First-principles data

Crystal; Symmetry; Method; Interband ε2 (0.5 eV); Interband ε2 (0.75 eV); Interband ε2 (1 eV); Interband ε2 (1.25 eV); Interband ε2 (1.5 eV); Interband ε2 (2 eV)
YSc5Ir6; #65; r2SCAN; 86; 74; 63; 38; 23; 11